Compound	Symmetry	Case	Theory	Remark	Electron affinity (EA) [eV]	measured
antifluorite Li2Te	No. 225	(311) surface plane, 11.8 Å slab	HSE06@PBE	-	2.16	-
CdZnSSe	No. 160	(11-20) surface plane, 8.0 Å slab	DFT-PBEsol	-	4.13	-
ordered Sb2Se1.5Te1.5	No. 12	(010) surface plane, 6.2 Å slab	WC	doubtful: the cell's symmetry or starting geometry may have kept it from a lower structure	4.57	-
α-CuInSe2	-	(110) surface plane, 6.1 Å slab	DFT-HSE06	-	4.33	CuInSe2 (I-42d): electron affinity = 4.6 eV
wurtzite ZnTe	P63mc	(10-10) surface, 7.4 Å film	HSE06@PBE	-	3.04	ZnTe (zincblende, F-43m): electron affinity = 3.53 eV
zinc blende Si0.5Ge0.5	-	(110) surface plane, hydrogen-terminated film, 15.9 Å thick	optB86b-vdW	-	3.67	-
r-BN	-	sheet, 2-layer slab	rev-vdW-DF2	doubtful	1.52	BN (cubic, F-43m): electron affinity = -0.3 eV
pyrite-type ZnS2	-	(001) surface plane, 6.0 Å slab	DFT-PBE	-	3.74	-
HfO2	P42/nmc	(100) surface, 5.4 Å film	DFT-r2SCAN	-	1.94	HfO2 (phase not stated): electron affinity = 2.7 eV
In3GaN4	Cm	(010) surface, 5.2 Å film	DFT-PBEsol	-	4.82	-
BiSbTe3	No. 160	sheet, 3-layer slab	RPBE+D3	doubtful	4.21	-
β-Si3N4	-	(0001) surface plane, 4.4 Å slab	DFT-PBE	-	4.52	Si3N4 (amorphous): electron affinity = 2.1 eV